beta-Zn₂P₂O₇, positive charge carriers (holes) / HSE06 + spin-orbit coupling / Seebeck coefficient at 600 K (doping 1e+18 per cm³): 652 μV/K / Seebeck coefficient at 600 K (doping 1e+19 per cm³): 454 μV/K / Seebeck coefficient at 600 K (doping 1e+20 per cm³): 259 μV/K / Seebeck coefficient at 600 K (doping 1e+21 per cm³): 96 μV/K
Sb₂Se₂S (No. 160) / r²SCAN + spin-orbit coupling (remark: The undoped crystal's own electrons and holes change the coefficient by 10 μV/K or more up to 10¹⁸ per cm³ at 600 K and up to 10¹⁹ at 900 K, and the second set's often at heavier doping and lower temperature too. Those values hang on the gap, and on giving electrons and holes the same relaxation time. r2SCAN usually makes a gap too narrow. HSE06 gives these bands a gap of 0.55 eV) / undoped carriers of each sign (300 K): 3.3e+15 per cm³ / undoped carriers of each sign (600 K): 6.5e+17 per cm³ / undoped carriers of each sign (900 K): 5.8e+18 per cm³
Ru₂SrBa₃O₉ (No. 15), at 300 K / DFT-r2SCAN / lattice thermal conductivity (a): 0.86 W/(m K) / lattice thermal conductivity (b): 0.79 W/(m K) / lattice thermal conductivity (c): 0.80 W/(m K)
NdRbTe₂ (No. 166) / r²SCAN and r²SCAN+rVV10 / static dielectric constant: 12.5
ZnBeGe₂As₄ (No. 82), As 3d5/2 core-level photoemission / DFT-HSE06 / binding energy from the valence band top: 40.30 eV
Tb₂CuS₂O₁₄Te₂ (No. 2), at 600 K / DFT-r2SCAN / lattice thermal conductivity (a): 1.6 W/(m K) / lattice thermal conductivity (b): 1.1 W/(m K) / lattice thermal conductivity (c): 1.2 W/(m K)
C₂₀H₁₀CoN₁₂ (No. 2) / r²SCAN+rVV10 (remark: without LO-TO splitting) / highest zone-center phonon frequency: 3209 cm⁻¹
Be₂BaSi₂O₇ (No. 62) / DFT-r2SCAN / mean phonon frequency (Ba): 86 cm-1 / mean phonon frequency (Be): 674 cm-1 / mean phonon frequency (Si): 600 cm-1 / mean phonon frequency (O): 524 cm-1
CaAl2Te4 (P4/nbm), at 600 K / r²SCAN+rVV10 / frequency below which heat is carried in 100 nm grains (50%): 45 cm-1 / frequency below which heat is carried in 100 nm grains (90%): 304 cm-1
V2O5 (Cmcm) / r²SCAN and r²SCAN+rVV10 / highest polar longitudinal frequency: 1123 cm-1
PrGaO3 (Pnma) / DFT-r2SCAN / electronic permittivity: 4.52 / ionic permittivity: 16.7 / refractive index: 2.13 / birefringence: 0.041 / reflectance below the gap: 0.130 / electronic polarisability: 7.54 Å³ per formula unit
Li₂O₂ (No. 62) / DFT-r2SCAN / rms displacement along one axis at 298 K (Li): 0.107 Å / rms displacement along one axis at 298 K (O): 0.091 Å
AlIn₃O₆ (No. 148) / DFT-r2SCAN / electronic permittivity: 4.00 / ionic permittivity: 6.72 / refractive index: 2.00 / birefringence: 0.025 / reflectance below the gap: 0.111 / electronic polarisability: 14.1 Å³ per formula unit
LiSr2ReN4 (P21/m) / DFT-r2SCAN / mean longitudinal polar phonon: 46 meV
Ba2CaWO6 (C2/m), at 300 K / DFT-r2SCAN / frequency below which heat is carried (50%): 113 cm-1 / frequency below which heat is carried (90%): 372 cm-1
RuLu₃O₇ (No. 38) / DFT-r2SCAN / net magnetic moment: 0.00 μB per atom